r2SCAN on r2SCAN+rVV10 geometries gives 2H-MoTe2 (P63/mmc) with 12.5% of the Mo atoms replaced by Re (1.6×10²¹ cm⁻³) (bulk layered material, dopants in the neutral charge state, periodically repeated, pristine-host r2SCAN+rVV10 cell, C2v (mm2) point symmetry at the dopant site, without SOC) (remark: not checked against measurements; another form is close in energy, and other methods may prefer it) an energy of the conduction valley at K relative to the band edge (undoped host) of 0.139 eV, a depth of the valence valley at K below the valence band edge (undoped host) of 0.071 eV and a change on doping in the depth of the valence valley at K below the valence band edge of -0.077 eV.
r2SCAN on r2SCAN+rVV10 geometries gives 2H-MoS2 (P63/mmc) with Cl on 1.56% of the S sites (5.8×10²⁰ cm⁻³) (bulk layered crystal, periodic array of neutral dopants, at the undoped r2SCAN+rVV10 lattice, site symmetry m, no spin-orbit coupling) (remark: not checked against measurements; another form is close in energy, and other methods may prefer it) an energy of the conduction valley at K relative to the band edge (undoped host) of 0.064 eV and a change on doping in the energy of the conduction valley at K relative to the band edge of 0.023 eV.